IrTeF7 (P21) by r2SCAN+rVV10 => volume 13.8 Å³ per atom
Ag3Sc2Sb3 (R-3m, rhombohedral) by r2SCAN+rVV10 => volume 22.4 Å³ per atom
Sb2SiS5 (P-1) by r2SCAN+rVV10 => volume 27.1 Å³ per atom
ScCoCu2O5 (Cc, monoclinic) by r2SCAN+U => volume 11.2 Å³ per atom